Formula & System & Method & Remark & Standard reduction potential vs SHE [V] \\
\hline
aqueous half-reaction [RuF3(H2O)3] + e⁻ ⇌ [RuF3(H2O)3]⁻ & - & PBE0-D3(BJ)/SMD//B3LYP-D4 with 12 explicit outer waters & the method's mean absolute error on like measurements is 0.19 V & -0.49 \\
the aqueous half-reaction [Fe(C2H5NO2)(OH)(H2O)4]²⁺ + e⁻ ⇌ [Fe(C2H4NO2)(H2O)4]⁺ + H2O & ligand, in any protonation state: glycinate & r2SCAN-D4/SMD//B3LYP-D4 with no outer waters and a literature proton hydration energy & the same calculation in ωB97M-V/SMD missed its lab check; the method's mean absolute error on like measurements is 0.26 V & 0.34 \\
the aqueous half-reaction [Fe(OH)(H2O)5]²⁺ + e⁻ ⇌ [Fe(OH)(H2O)5]⁺ & - & PBE0-D3(BJ)/SMD//B3LYP-D4 with 12 explicit outer waters & the method's mean absolute error on like measurements is 0.19 V & 0.61 \\
1e⁻/1H⁺ reduction of [Ru(OH)$_{3}$(H$_{2}$O)$_{3}$]⁺(aq) to [Ru(OH)$_{2}$(H$_{2}$O)$_{4}$]⁺(aq) & - & PBE0-D3(BJ)/SMD//B3LYP-D4 with no outer waters & the same calculation in ωB97M-V/SMD missed its lab check; the method's mean absolute error on like measurements is 0.38 V & 0.83 \\
aqueous half-reaction [Co(NH3)(H2O)5]³⁺ + e⁻ ⇌ [Co(NH3)(H2O)5]²⁺ & - & PBE0-D3(BJ)/SMD//B3LYP-D4 with no outer waters and a literature proton hydration energy & the same calculation in ωB97M-V/SMD missed its lab check; the method's mean absolute error on like measurements is 0.38 V & 2.50 \\
the aqueous half-reaction [Sn(OH)(H2O)5]³⁺ + 2 e⁻ ⇌ [Sn(OH)(H2O)3]⁺ + 2 H2O & - & ωB97M-V/SMD//B3LYP-D4 with 12 explicit outer waters & the method's mean absolute error on like measurements is 0.19 V & 0.17 \\
aqueous half-reaction [Ru(C4H4O6)(H2O)4]⁺ + e⁻ ⇌ [Ru(C4H4O6)(H2O)3] + H2O & ligand, in any protonation state: L-tartrate & PBE0-D3(BJ)/SMD//B3LYP-D4 with no outer waters and a literature proton hydration energy & the same calculation in ωB97M-V/SMD missed its lab check; the method's mean absolute error on like measurements is 0.38 V & 0.01 \\
aqueous half-reaction [Cu(SO4)(H2O)5] + e⁻ ⇌ [Cu(SO4)(H2O)2]⁻ + 3 H2O & ligand, in any protonation state: sulfate & ωB97M-V/SMD//B3LYP-D4 with 12 explicit outer waters & the method's mean absolute error on like measurements is 0.19 V & 0.09 \\
the aqueous half-reaction [CoF(H2O)5]²⁺ + e⁻ ⇌ [CoF(H2O)5]⁺ & - & ωB97M-V/SMD//B3LYP-D4 with 12 explicit outer waters & the method's mean absolute error on like measurements is 0.19 V & 1.79 \\
aqueous half-reaction [Fe(CN)4(H2O)2]⁻ + e⁻ ⇌ [Fe(CN)4(H2O)2]²⁻ & ligand, in any protonation state: cyanide & r2SCAN-D4/SMD//B3LYP-D4 with 12 explicit outer waters & the method's mean absolute error on like measurements is 0.30 V; a species may have a lower form & 0.47 \\
1e⁻/1H⁺ reduction of [MoO(OH)$_{2}$(H$_{2}$O)$_{3}$]⁺(aq) to [Mo(OH)$_{3}$(H$_{2}$O)$_{3}$]⁺(aq) & - & LC-ωPBE-D3(BJ)/SMD//B3LYP-D4 with no outer waters & the same calculation in ωB97M-V/SMD missed its lab check; the method's mean absolute error on like measurements is 0.44 V & -0.02 \\
the aqueous half-reaction [RuF2(OH)2(H2O)2] + e⁻ ⇌ [RuF2(OH)2(H2O)2]⁻ & - & r2SCAN-D4/SMD//B3LYP-D4 with no outer waters and a literature proton hydration energy & the same calculation in ωB97M-V/SMD missed its lab check; the method's mean absolute error on like measurements is 0.26 V & -0.54 \\
half-reaction [As(HPO$_{4}$)(OH)$_{4}$]⁻(aq) + 2 H⁺(aq) + 2 e⁻ → [As(HPO$_{4}$)(OH)$_{2}$]⁻(aq) + 2 H$_{2}$O & ligand, in any protonation state: phosphate & DLPNO-CCSD(T)/CBS//B3LYP-D4 plus ωB97M-V/SMD solvation with no outer waters & the same calculation in ωB97M-V/SMD missed its lab check; the method's mean absolute error on like measurements is 0.29 V & 0.82 \\
aqueous half-reaction [Fe(NH3)2(H2O)4]³⁺ + e⁻ ⇌ [Fe(NH3)2(H2O)4]²⁺ & - & ωB97M-V/C-PCM//B3LYP-D4 with no outer waters and a literature proton hydration energy & the same calculation in ωB97M-V/SMD missed its lab check & 2.12 \\
the aqueous half-reaction [Sn(OH)2(H2O)4]²⁺ + 2 e⁻ ⇌ [Sn(OH)2(H2O)] + 3 H2O & - & ωB97M-V/SMD//B3LYP-D4 with no outer waters and a literature proton hydration energy & this method missed its lab check; the method's mean absolute error on like measurements is 0.49 V & 0.56 \\
electrode reaction [Fe(CN)$_{2}$(H$_{2}$O)$_{4}$]⁺ + e⁻ = [Fe(CN)$_{2}$(H$_{2}$O)$_{4}$] in aqueous solution & ligand, in any protonation state: cyanide & ωB97M-V/SMD//B3LYP-D4 with 12 explicit outer waters & the method's mean absolute error on like measurements is 0.19 V & 1.05 \\
aqueous half-reaction [RuF2(OH)3(H2O)]⁻ + e⁻ ⇌ [RuF2(OH)3(H2O)]²⁻ & - & ωB97M-V/SMD//B3LYP-D4 with 12 explicit outer waters & the method's mean absolute error on like measurements is 0.19 V & 0.39 \\
aqueous half-reaction [AsO2(OH)2]⁻ + 2 H⁺ + 2 e⁻ ⇌ [AsO(OH)2]⁻ + H2O & - & ωB97M-V/SMD//B3LYP-D4 with no outer waters & this method missed its lab check; the method's mean absolute error on like measurements is 0.49 V & 0.35 \\
aqueous half-reaction [Cu(H2O)6]²⁺ + e⁻ ⇌ [Cu(H2O)4]⁺ + 2 H2O & - & PBE0-D3(BJ)/SMD//B3LYP-D4 with no outer waters and a literature proton hydration energy & the same calculation in ωB97M-V/SMD missed its lab check; the method's mean absolute error on like measurements is 0.38 V & 0.55 \\
aqueous half-reaction [Ru(OH)5(H2O)]⁻ + H⁺ + e⁻ ⇌ [Ru(OH)4(H2O)2]⁻ & - & PBE0-D3(BJ)/SMD//B3LYP-D4 with no outer waters & the same calculation in ωB97M-V/SMD missed its lab check; the method's mean absolute error on like measurements is 0.38 V & 0.23 \\
aqueous half-reaction [RuF(OH)(H2O)4]²⁺ + e⁻ ⇌ [RuF(OH)(H2O)4]⁺ & - & ωB97M-V/C-PCM//B3LYP-D4 with no outer waters and a literature proton hydration energy & the same calculation in ωB97M-V/SMD missed its lab check & 2.33 \\
aqueous half-reaction [CrO2F3(OH)]²⁻ + 3 H⁺ + 3 e⁻ ⇌ [CrF3(OH)2(H2O)]²⁻ & - & PBE0-D3(BJ)/SMD//B3LYP-D4 with no outer waters & the same calculation in ωB97M-V/SMD missed its lab check; the method's mean absolute error on like measurements is 0.38 V & 1.66 \\
aqueous half-reaction [Co(C2H7NO)(H2O)4]³⁺ + e⁻ ⇌ [Co(C2H7NO)(H2O)4]²⁺ & ligand, in any protonation state: ethanolamine & ωB97M-V/C-PCM//B3LYP-D4 with no outer waters and a literature proton hydration energy & the same calculation in ωB97M-V/SMD missed its lab check & 2.92 \\
aqueous half-reaction [RuO2(H2O)4]²⁺ + 2 H⁺ + 2 e⁻ ⇌ [RuO(H2O)5]²⁺ & - & r2SCAN-D4/SMD//B3LYP-D4 with no outer waters & the same calculation in ωB97M-V/SMD missed its lab check; the method's mean absolute error on like measurements is 0.26 V & 1.10 \\